According to rev-vdW-DF2, CaBi2Se4 in R-3m has a formation energy from the elements of -0.9 eV atom⁻¹.

At the r2SCAN meta-GGA level, LaNi2Ge2 in I4/mmm shows a formation energy from the elements of -0.7 eV atom⁻¹.

According to optB86b-vdW, Nb3MoSe8 in Pm has a formation energy from the elements of -0.8 eV atom⁻¹.

At the r²SCAN+rVV10 level, InGeTe3 in P-31m shows a formation energy from the elements of -0.3 eV atom⁻¹.

At the r²SCAN+rVV10 level, IrBi2 in P21/c shows a formation energy from the elements of -0.1 eV atom⁻¹.

At the r2SCAN meta-GGA level, Mg3PtAl3Ge2 in P-62m shows a formation energy from the elements of -0.5 eV atom⁻¹.

According to r2SCAN meta-GGA, ZrBe2 in P6/mmm has a formation energy from the elements of -0.2 eV atom⁻¹.

At the r2SCAN meta-GGA level, Cd2SbBr in I-42d shows a formation energy from the elements of -0.4 eV atom⁻¹.

At the DFT (PBEsol) level, rocksalt TaC in Fm-3m shows a formation energy from the elements of -0.7 eV atom⁻¹. When TaC (Fm-3m) is measured, the formation enthalpy is -35 kcal/mol (298 K).

According to r2SCAN meta-GGA, ThCr2Si2-type SmNi2As2 has a formation energy from the elements of -0.9 eV atom⁻¹.

At the r²SCAN+rVV10 level, PbGa2O4 in Ama2 shows a formation energy from the elements of -1.9 eV atom⁻¹.

At the vdW-DF3-opt2 level, Sc2GeTe4 in R-3m shows a formation energy from the elements of -0.9 eV atom⁻¹.

According to r2SCAN meta-GGA, La4O4Se2S in Amm2 has a formation energy from the elements of -3.1 eV atom⁻¹.

According to r2SCAN meta-GGA, LiSi2N3 in Cmc21 has a formation energy from the elements of -1.3 eV atom⁻¹.

At the r2SCAN meta-GGA level, Ca2Rh3Al in R-3m shows a formation energy from the elements of -0.7 eV atom⁻¹.

According to r2SCAN meta-GGA, PrSbTe in P4/nmm has a formation energy from the elements of -1.4 eV atom⁻¹.

According to r2SCAN meta-GGA, LuN in Fm-3m has a formation energy from the elements of -2.1 eV atom⁻¹. Experimentally, it has a formation enthalpy of -339 kJ/mol (rock salt).

According to r²SCAN+rVV10, Ag4TeSe5 in I4/m has a formation energy from the elements of -0.1 eV atom⁻¹.

According to r2SCAN meta-GGA, Rh4Sn3As in Pm has a formation energy from the elements of -0.5 eV atom⁻¹.

According to r²SCAN+U, Li2NiMn(PO4)2 in Pmc21 has a formation energy from the elements of -2.4 eV atom⁻¹.

At the r2SCAN meta-GGA level, Zn4V2O9 in P21 shows a formation energy from the elements of -2.1 eV atom⁻¹.

At the r²SCAN+rVV10 level, ordered GeSe0.25S0.75 in P-1 shows a formation energy from the elements of -0.3 eV atom⁻¹.

At the HSE06 hybrid DFT level, MgZnS2 in I-42d shows a formation energy from the elements of -1.3 eV atom⁻¹.

According to r2SCAN meta-GGA, CsMnH3 in R-3m has a formation energy from the elements of -0.2 eV atom⁻¹.